DFT results

AlMe3 adsorbed on TiN(111), with a full layer of F in the places of the next N (coverage 1.08 per nm², intact) was studied in r²SCAN+rVV10 (remark: not checked against measurements; an idealized termination; counts from the monomer, though the vapour can be largely dimers), where its adsorption energy (negative if bound) equals -0.54 eV. Within ωB97M-V//ωB97X-D3(BJ), the gas-phase ion-pair formation e⁻ + SiEt(NMe2)2 → SiEt(NMe2)⁺ + NMe2⁻ + e⁻ (remark: not checked against measurements) is found to have a thermodynamic threshold (T = 0 K) of 9.16 eV. The band of the antisymmetric C-H stretch of CH3 bonded to Si (2 modes per cell) at the reacting site after the step O-H* + SiMe2(NMe2)2 → O-SiMe(NMe2)2* + CH4 on amorphous SiO2 with 4.1 OH per nm² (1.5 nm² cell) was studied in rev-vdW-DF2 (remark: one small patch, and a learned potential made the glass; the product may have lower forms), where its mean length of the bonds involved in the stretch equals 1.102 Å. Within r²SCAN, the noncentrosymmetric orthorhombic Pca2₁ polymorph of ZrO2 ((111) film at 0% biaxial strain, uniform polarization reversal through the tetragonal structure) (remark: the same calculation in r2SCAN+rVV10 missed its lab check; real films switch at far lower fields) is found to have an Ec,int from the path's maximum slope, forward direction of 10.8 MV/cm and a homogeneous-switching coercive field from the path's steepest slope, backward of 10.6 MV/cm. Within ωB97M-V with measured sublimation enthalpies, the reaction 6 Zn(C2H5)2(g) + 2 MoOF4(g) → Mo(s) + MoO2F2(g) + 6 Zn(C2H5)F(g) + 3 C2H4(g) + 3 C2H6(g) (remark: this method missed its lab check) is found to have a reaction enthalpy at 298 K of -2.51 eV. Pca2₁ Hf0.5Zr0.5O2 with Ga on 3.12% and Ta on 3.12% of the cation sites (stress-free, one quasi-random Hf15Zr15GaTaO64 cell, single domain, axis 1 the long one and 3 along the polarization as counted from fluorite) was studied in LDA (remark: not checked against measurements), where its elastic modulus C44 equals 87 GPa, its elastic modulus C55 equals 93 GPa and its elastic modulus C66 equals 130 GPa. Within r²SCAN, interstitial carbon in zircon (ZrSiO4) (in the lowest form on its migration path) (remark: a rival form or path lies close; an unsure charge correction; not checked against measurements) is found to have a defect relaxation volume in charge state +4 at EF = E_VBM of 10.2 Å³ and a ΔV_rel (q = +4, EF = EC) of 27.8 Å³. Within r²SCAN + T-matrix and Boltzmann transport, Er on Si's site in diamond cubic Si (Fd-3m) (charge +1, Er relaxed off the site, no free-carrier scattering, 1e20 defects/cm³) (remark: this method missed its lab check on dopants that give free carriers; rough, as its electronic state depends on the k-points; sensitive to a small gap between the defect's levels) is found to have an average phonon-defect scattering rate at 1 THz of 2.7 ns⁻¹, an average phonon-defect scattering rate at 1.5 THz of 190 ns⁻¹, an average phonon-defect scattering rate at 2 THz of 280 ns⁻¹, an average phonon-defect scattering rate at 3 THz of 70 ns⁻¹, an average phonon-defect scattering rate at 4 THz of 190 ns⁻¹ and an average phonon-defect scattering rate at 6 THz of 160 ns⁻¹. Within PBE0-D3(BJ)//ωB97X-D3(BJ), the gas-phase dissociative electron attachment e⁻ + PhCN → C7H4N (SMILES N#Cc1[c]cccc1) + H⁻ (parent molecule: benzonitrile) (remark: not checked against measurements) is found to have a thermodynamic threshold (T = 0 K) of 4.13 eV. an extra Y atom in hydrogenated amorphous silicon nitride (SiN:H) with 20% H (mean over cells' lowest sites) was studied in r²SCAN+rVV10 on r²SCAN geometries (remark: not checked against measurements; the glass is a bond-switching model; the guest binds to a flaw of the glass in some cells), where its (0/+) charge transition level above the VBM equals 3.31 eV. Hf0.5Zr0.5O2:Ti (Pca2₁, Ti on 12.5% of cation sites) (stress-free, one quasi-random Hf14Zr14Ti4O64 cell) was studied in r²SCAN (remark: not checked against measurements), where its mean optical dielectric constant equals 5.10. A Ga atom (bonded to 5 O; 3.57 Å from the defect) at an O vacancy holding one H (charge -1; as H on metal; the missing O was bonded to 3 Ga; nearest metals Ga at 1.5 Å, Ga at 1.7 Å, Ga at 1.9 Å, Ga at 3.3 Å and Ga at 3.5 Å) in gallium zinc oxide (amorphous, 5 Ga per 1 Zn) was studied in LAK on r²SCAN geometries (remark: such values missed their lab check; a learned potential made the glass; metals trap two of the electrons, and in HSE06 such forms are almost never as stable as charge +1), where its NQCC C_Q for Ga-71 equals -22.4 MHz. Trichloro(cyclopentadienyl)hafnium adsorbed on AlN(0001) surface terminated by NH2 on three quarters of the top Al and by NH3 on the remaining quarter (1.00 nm² cell) was studied in HSE06-D3(BJ)//r²SCAN+rVV10 (remark: not checked against measurements; the polar slab has an unscreened field), where its adsorption energy for molecular (undissociated) adsorption, negative if favorable equals -0.74 eV. Within r²SCAN ΔSCF on r²SCAN+rVV10 geometries, a surface Ni atom (bonded to 4 Si, and to Cl of the adsorbate; 0.2 Å above the adsorbate-free surface's top heavy atom; one of 2 alike) beside intact adsorbed SiCl4 on clean NiSi(010) (Pnma setting, b the shortest axis) (coverage 0.89 per nm²) (remark: its lab check passed, but had no case like this; the thin slab distorts; the surface is metastable, as it has a lower form; its calibration, in a metal, may not carry over; at best metastable, as a reacted form is lower) is found to have a Ni 2p3/2 BE (vs. EF, one-point calibration to experiment) of 852.86 eV. Within r²SCAN-D4//ωB97X-D3(BJ), the electron-induced cleavage of a free BH3(OH2) molecule into neutral BH3, the H2O⁺ fragment ion and 2 outgoing electrons (remark: not checked against measurements) is found to have a thermodynamic threshold (T = 0 K) of 12.90 eV. the gas-phase dissociative electron attachment e⁻ + MoO2(OEt) → MoO2⁻ + OEt was studied in CCSD(T)//ωB97X-D3(BJ) (remark: not checked against measurements; some of this molecule's thresholds have a large triples correction; a structure keeps a stray imaginary mode), where its thermodynamic threshold (T = 0 K) equals 2.53 eV. SiMe4 adsorbed on bare monoclinic HfO2(-111) (coverage 0.76 per nm², intact) was studied in r²SCAN+rVV10 (remark: not checked against measurements), where its adsorption energy (negative if bound) equals -0.70 eV. Within DD-PBE0 on r²SCAN geometries, an extra Ge atom in amorphous Al2O3 (charge +1, Fermi level at mid-gap, mean over cells' lowest sites) (remark: not checked against measurements; a learned potential made the glass) is found to have a formation energy with μ_Ge set to the energy of an isolated Ge atom of -1.69 eV. Within scalar-relativistic ωB97M-V, a two-atom system of uncharged Y and Ag in free space (lowest electronic state found, head-on collision, by centre-of-mass energy) (remark: not checked against measurements) is found to have a distance of closest approach at 1 eV of 2.109 Å, a distance of closest approach at 3 eV of 1.957 Å, a distance of closest approach at 10 eV of 1.701 Å, a distance of closest approach at 30 eV of 1.438 Å, a distance of closest approach at 100 eV of 1.154 Å and a distance of closest approach at 300 eV of 0.918 Å. Within r²SCAN+rVV10, Ca-doped polar orthorhombic HfO2 (Pca2₁) with Ca on 3.12% of cation sites and charge-compensating vacancies on 1.56% of O sites ((111) film at -2% biaxial strain, one quasi-random Hf31CaO63 cell, uniform polarization reversal with the polar and spacer layers swapping roles) (remark: not checked against measurements) is found to have a ferroelectric switching barrier of 64.4 meV per formula unit, an energy of the switched state referenced to the as-built state, dopants staying on the same sites of 28.3 meV per formula unit, a spontaneous polarization Ps (half the switched charge along c) of 53.7 μC/cm2 and an out-of-plane spontaneous polarization of 32.0 μC/cm2. a near-interface Si dangling bond backed by three C, Al2O3 on 4H-SiC(0001) (0.8 Å into the 4H-SiC from interface 1, the Si face, (0001), of 4H-SiC against Al2O3, total charge +1, reaction: Si-H + H in a bond of the channel → bare Si + H2) was studied in HISS (remark: one path at one site in one model; an end point may not be fully relaxed; the path dips below its end; the same calculation in HSE06 missed its lab check), where its reaction energy ΔEr (EFS − EIS) equals -0.40 eV. Within scalar-relativistic CCSD(T), a two-atom system of uncharged Ag and Tl in free space (lowest electronic state found, classical scattering by the repulsive part of the potential, by centre-of-mass energy) (remark: not checked against measurements) is found to have a transport cross section at 100 eV of 5.83 Å² and a transport cross section at 300 eV of 3.82 Å². the gas-phase abstraction Ru(C2H5)Cp(CO)2 + H → Ru(CH3CH)Cp(CO)2 + H2 was studied in transition-state theory with Eckart tunneling on ωB97M-V//ωB97X-D3(BJ) (remark: not checked against measurements), where its log10(k∞/k_coll) at 100 °C equals -4.3, its log10(k∞/k_coll) at 200 °C equals -3.9, its log10(k∞/k_coll) at 300 °C equals -3.6 and its log10(k∞/k_coll) at 400 °C equals -3.4. CH3CN_ads on cobalt (0001) was studied in optB88-vdW//rev-vdW-DF2 (remark: the same calculation in rev-vdW-DF2 missed its lab check on binding energies), where its harmonic free energy of adsorption at 10 Pa and 200 °C equals -0.40 eV, its harmonic free energy of adsorption at 10 Pa and 300 °C equals -0.15 eV and its harmonic free energy of adsorption at 10 Pa and 400 °C equals 0.11 eV.